Zr3Rh2IrBi3 [P3m1] by r2SCAN+rVV10, averaged at 300 K => mean hole mass 0.55 mₑ
Cs2NiVBr6 [Fm-3m] by r2SCAN+U+rVV10, averaged at 300 K => mean hole mass 3.47 mₑ
HfLi2N2 [P-3m1, #164] by PBEsol, averaged at 300 K => mean hole mass 0.57 mₑ
NbNaN2 [P63/mmc, #194] by r2SCAN+rVV10, averaged at 300 K => mean hole mass 0.67 mₑ
ilmenite-type ZnSiO3 [R-3] by a calculation of effective masses (r2SCAN on HSE06's structure, without spin-orbit coupling) => mean hole mass 3.37 mₑ, density-of-states mass of the electrons 0.37 mₑ, electron mass in the lightest direction 0.32 mₑ, electron mass in the heaviest direction 0.41 mₑ, electrons' distance to the next band at their edge 3.27 eV, density-of-states mass of the holes 12.86 mₑ
rock-salt MnSe by r2SCAN+rVV10, averaged at 300 K => mean hole mass 0.36 mₑ
Ag3TeI [Pmm2, #25] by r2SCAN+rVV10, averaged at 300 K => mean hole mass 0.59 mₑ
ZnNH [Pca21, #29] by r2SCAN, averaged at 300 K => mean hole mass 0.61 mₑ
CaGe2O5 [P-1] by r2SCAN, averaged at 300 K => mean hole mass 3.51 mₑ
Sr2SiP4 [I-42d, #122] by r2SCAN, averaged at 300 K => mean hole mass 1.445 mₑ
scheelite-type YAsO4 [I41/a] by a calculation of effective masses (r2SCAN on HSE06's structure, without spin-orbit coupling) => mean hole mass 3.75 mₑ, density-of-states mass of the electrons 0.55 mₑ, electron mass in the lightest direction 0.52 mₑ, electron mass in the heaviest direction 0.61 mₑ, electrons' distance to the next band at their edge 1.35 eV, density-of-states mass of the holes 8.00 mₑ
chalcopyrite GaAgSe2 [I-42d, #122] by a calculation of effective masses (r2SCAN on HSE06's structure, without spin-orbit coupling) => mean hole mass 0.61 mₑ, density-of-states mass of the electrons 0.10 mₑ, electron mass in the lightest direction 0.10 mₑ, electron mass in the heaviest direction 0.12 mₑ, electrons' distance to the next band at their edge 2.02 eV, density-of-states mass of the holes 0.73 mₑ
Cd3Te2Br2 [P-4m2, #115] by r2SCAN+rVV10, averaged at 300 K => mean hole mass 0.79 mₑ
GaZn3NaO5 [P1, #1] by r2SCAN, averaged at 300 K => mean hole mass 2.62 mₑ
Sn2CaO5 [Cmcm, #63] by r2SCAN, averaged at 300 K => mean hole mass 4.13 mₑ
AgKTe2 [P4/mbm, #127] by r2SCAN, averaged at 300 K => mean hole mass 0.93 mₑ
BiIrTe [P213] by r2SCAN, averaged at 300 K => mean hole mass 0.30 mₑ
CuYSrSe3 [Cmcm, #63] by r2SCAN, averaged at 300 K => mean hole mass 0.91 mₑ
PN [Pnma, #62] by a calculation of effective masses (r2SCAN on HSE06's structure, without spin-orbit coupling) => mean hole mass 0.83 mₑ, density-of-states mass of the electrons 1.98 mₑ, electron mass in the lightest direction 0.33 mₑ, electron mass in the heaviest direction 2.29 mₑ, electrons' distance to the next band at their edge 0.26 eV, density-of-states mass of the holes in r2SCAN 1.87 mₑ
TlVO3 [R-3] by r2SCAN+rVV10, averaged at 300 K => mean hole mass 0.89 mₑ
CdSiO3 [R-3c, #167] by a calculation of effective masses (r2SCAN on HSE06's structure, without spin-orbit coupling) => mean hole mass 1.98 mₑ, density-of-states mass of the electrons 0.35 mₑ, electron mass in the lightest direction 0.34 mₑ, electron mass in the heaviest direction 0.38 mₑ, electrons' distance to the next band at their edge 1.33 eV, density-of-states mass of the holes 3.14 mₑ
TlHS [Cmc21, #36] by a calculation of effective masses (r2SCAN on HSE06+D3's structure, without spin-orbit coupling) => mean hole mass 0.43 mₑ, density-of-states mass of the electrons 0.58 mₑ, electron mass in the lightest direction 0.31 mₑ, electron mass in the heaviest direction 0.42 mₑ, electrons' distance to the next band at their edge 0.31 eV, density-of-states mass of the holes 0.78 mₑ
AgMg2Sr2P3 [P63/mmc, #194] by r2SCAN, averaged at 300 K => mean hole mass 0.366 mₑ
Ra2BiNbO6 [R-3] by r2SCAN, averaged at 300 K => mean hole mass 0.39 mₑ